First-principles data

InGaZnO4 (space group P2/m), Li on Zn's site next to W on In's site, with its cations ordered, in its lowest form at each charge / DFT-r2SCAN (remark: not checked against measurements) / Ω_rel at q = 0 -4.9 Å3
alpha-quartz SiO2 (space group P3221, trigonal), substitutional B on the Si site (B_Si), ground-state configuration in each charge state / DD-r2SCAN (remark: not checked against measurements) / relaxation volume (charge state -1, electron reservoir at the VBM) -14.1 Å3 / relaxation volume in charge state -1 with the Fermi level at the conduction band minimum -34.8 Å3 / gradient of formation energy against tensile biaxial strain, (001) plane, charge -1, p-type limit (E_F at VBM) 47 meV/% / minimum ∂E_form/∂ε over orientations, uniaxial tension along [100] with lateral relaxation, charge state -1, Fermi level at E_v 1 meV/% / upper limit over orientations of the formation energy vs. tensile strain slope, uniaxial stress along [100], charge -1, Fermi energy at the valence band edge 30 meV/%
W (space group Im-3m), interstitial B, most stable site, B next to 6 W / DFT-r2SCAN (remark: rough, from a coarse k-mesh) / relaxation volume 9.5 Å3
Ca1 Si1 (space group Cmcm, orthorhombic), Ca on the Si site (Ca_Si) / DFT-r2SCAN / Ω_rel (supercell size: 96 sites) 25.8 Å3 / Bader net charge of the calcium atom in the antisite defect 0.49 e / local magnetic moment on the Ca antisite atom 0.37 μ_B
sinoite (Si2N2O), substitutional B on the Si site (B_Si), ground-state configuration in each charge state / DFT-HSE06 (remark: not checked against measurements) / relaxation volume (charge state +1, electron reservoir at the VBM) -10.7 Å3 / relaxation volume in charge state +1 with the Fermi level at the conduction band minimum -1.5 Å3
rhombohedral LaAlO3 (space group R-3c), interstitial H, in the lowest form on its migration path / DFT-PBEsol (remark: rough, as the host's stress is far from linear; a rival form or path lies close; not checked against measurements) / relaxation volume (charge state +1, electron reservoir at the VBM) 4.1 Å3 / relaxation volume in charge state +1 with the Fermi level at the conduction band minimum 2.9 Å3
C54 TiSi2 (space group Fddd, orthorhombic), substitutional Ga on the Ti site (Ga_Ti) / RPBE (remark: not checked against measurements) / relaxation volume 3.9 Å3 / slope of the defect formation energy versus biaxial strain in the (001) plane (tensile positive) -16 meV/% / strain coefficient of the formation energy for uniaxial stress along [100], tension positive 18 meV/%
Si-I, Ru in an interstitial position (Ru_i), ground-state configuration in each charge state / DFT-r2SCAN / relaxation volume (charge state -1, electron reservoir at the VBM) -0.6 Å3 / relaxation volume in charge state -1 with the Fermi level at the conduction band minimum 2.2 Å3 / gradient of formation energy against tensile biaxial strain, (001) plane, charge -1, p-type limit (E_F at VBM) 5 meV/% / slope of defect formation energy vs. tensile strain, uniaxial stress along [110], charge -1, Fermi level at the valence band edge 2 meV/%
HfZrO4 (space group Pc), Mg on Hf's site next to interstitial H, an ordered alloy, in its lowest form at each charge / DFT-HSE06 (remark: not checked against measurements) / relaxation volume (charge state -1, electron reservoir at the VBM) 2.0 Å3 / relaxation volume in charge state -1 with the Fermi level at the conduction band minimum 0.2 Å3 / gradient of formation energy against tensile biaxial strain, (001) plane, charge -1, p-type limit (E_F at VBM) -7 meV/% / slope of defect formation energy vs. tensile strain, uniaxial stress along [100], charge -1, Fermi level at the valence band edge 14 meV/%
Ni1 Si1 (space group Pnma, orthorhombic), F in an interstitial position (F_i), another low site, F takes a site of Si and pushes that atom out, F next to 1 Si and 2 Ni, host Si displaced off the lattice sites, 0.64 Å from the nearest ideal Si site / DFT-r2SCAN (remark: rough, from a coarse k-mesh) / relaxation volume 13.1 Å3
B20 CoSi (space group P213, cubic), substitutional Ir on the Co site (Ir_Co) / DFT-PBEsol (remark: not checked against measurements) / relaxation volume 6.2 Å3 / slope of the defect formation energy versus biaxial strain in the (001) plane (tensile positive) -114 meV/% / strain coefficient of the formation energy for uniaxial stress along [100], tension positive -41 meV/%
N1 Ta2 (space group P-31m, trigonal), Cl at a vacancy trap on the Ta sublattice, 5 Ta and 4 N around the chlorine atom / DFT-r2SCAN (remark: rough, from a coarse k-mesh) / relaxation volume 3.9 Å3
beta-Si3N4, O in an interstitial position (O_i), most stable configuration on the diffusion path / DFT-r2SCAN (remark: a rival form or path lies close; not checked against measurements) / relaxation volume (charge state -2, electron reservoir at the VBM) 4.0 Å3 / relaxation volume in charge state -2 with the Fermi level at the conduction band minimum -0.7 Å3
beta-SiC, substitutional Cr on the Si site (Cr_Si), ground-state configuration in each charge state / DD-r2SCAN (remark: not checked against measurements) / Ω_rel at q = 0 2.9 Å3 / strain derivative of the formation energy in charge state 0 under tensile biaxial strain in the (001) plane -58 meV/% / strain derivative of the defect formation energy under uniaxial tension along [110], charge state 0 -31 meV/%
Mo3 Si1 (space group Pm-3n, cubic), substitutional Al on the Si site (Al_Si) / DFT-r2SCAN / Ω_rel (supercell size: 216 sites) 2.3 Å3 / shortest defect–Mo distance 2.75 Å / net atomic charge of the Al defect atom from Bader analysis 1.38 e
hexagonal GaN, Mn in an interstitial position (Mn_i), most stable configuration on the diffusion path / DFT-PBEsol (remark: a rival form or path lies close; not checked against measurements) / relaxation volume (charge state +2, electron reservoir at the VBM) 14.7 Å3 / relaxation volume in charge state +2 with the Fermi level at the conduction band minimum 25.9 Å3